Calculated properties

* C-type Sc2O3, N replacing O paired with Zr replacing Sc, minimum-energy configuration at every charge state: r²SCAN (remark: not checked against measurements) P_min (q = 0), lowest principal value of the elastic dipole tensor P_ij (P > 0 for expansion) 3.4 eV, second-largest principal component of the elastic dipole tensor for charge state 0 (positive if the defect expands the lattice) 4.1 eV, elastic dipole tensor, max. principal value (q = 0, > 0 for expansion) 5.4 eV
* 4H-SiC (space group P63mc), F on C's site next to Ti on Si's site, in its lowest form at each charge: HSE06 (remark: not checked against measurements) lowest principal value of the force dipole tensor at defect charge q = +3, Fermi level at the top of the valence band (positive when it dilates the crystal) 0.1 eV, second-largest principal value of the elastic dipole tensor P_ij at q = +3 with the Fermi level at the valence band edge (positive sign for expansion) 15.9 eV, largest principal elastic dipole component, q = +3, Fermi level referenced to and set at the VBM (positive sign for lattice dilation) 18.5 eV
* beta-Si3N4, P replacing Si paired with Ti replacing Si, minimum-energy configuration at every charge state: HSE06 (remark: the supercell may bias an open shell's anisotropy; not checked against measurements) lowest principal value of the force dipole tensor at defect charge q = -2, Fermi level at the top of the valence band (positive when it dilates the crystal) 12.9 eV, second-largest principal value of the elastic dipole tensor P_ij at q = -2 with the Fermi level at the valence band edge (positive sign for expansion) 13.6 eV, largest principal elastic dipole component, q = -2, Fermi level referenced to and set at the VBM (positive sign for lattice dilation) 27.7 eV
* hexagonal GaN, B replacing Ga paired with Be in an interstitial position, minimum-energy configuration at every charge state: DD-r2SCAN (remark: not checked against measurements) P_min (q = 0), lowest principal value of the elastic dipole tensor P_ij (P > 0 for expansion) -6.1 eV, second-largest principal component of the elastic dipole tensor for charge state 0 (positive if the defect expands the lattice) -6.0 eV, elastic dipole tensor, max. principal value (q = 0, > 0 for expansion) 25.8 eV
* Ge-I, substitutional As paired with substitutional Bi, minimum-energy configuration at every charge state: DD-r2SCAN (remark: the pair may not be bound) lowest principal value of the force dipole tensor at defect charge q = +2, Fermi level at the top of the valence band (positive when it dilates the crystal) 9.5 eV, second-largest principal value of the elastic dipole tensor P_ij at q = +2 with the Fermi level at the valence band edge (positive sign for expansion) 10.1 eV, largest principal elastic dipole component, q = +2, Fermi level referenced to and set at the VBM (positive sign for lattice dilation) 10.1 eV
* corundum (Al2O3), Mg replacing Al paired with N replacing O, minimum-energy configuration at every charge state: DD-r2SCAN (remark: the supercell may bias an open shell's anisotropy; not checked against measurements) lowest principal value of the force dipole tensor at defect charge q = -1, Fermi level at the top of the valence band (positive when it dilates the crystal) 4.6 eV, second-largest principal value of the elastic dipole tensor P_ij at q = -1 with the Fermi level at the valence band edge (positive sign for expansion) 15.6 eV, largest principal elastic dipole component, q = -1, Fermi level referenced to and set at the VBM (positive sign for lattice dilation) 16.4 eV
* zircon-type HfSiO4, Al replacing Si paired with Si on the Hf site, minimum-energy configuration at every charge state: HSE06 (remark: the pair may not be bound; not checked against measurements) lowest principal value of the force dipole tensor at defect charge q = -3, Fermi level at the top of the valence band (positive when it dilates the crystal) 20.3 eV, second-largest principal value of the elastic dipole tensor P_ij at q = -3 with the Fermi level at the valence band edge (positive sign for expansion) 23.9 eV, largest principal elastic dipole component, q = -3, Fermi level referenced to and set at the VBM (positive sign for lattice dilation) 34.5 eV
* cubic diamond (C), substitutional Be paired with substitutional Mg, minimum-energy configuration at every charge state: r²SCAN P_min (q = 0), lowest principal value of the elastic dipole tensor P_ij (P > 0 for expansion) 22.0 eV, second-largest principal component of the elastic dipole tensor for charge state 0 (positive if the defect expands the lattice) 33.7 eV, elastic dipole tensor, max. principal value (q = 0, > 0 for expansion) 33.7 eV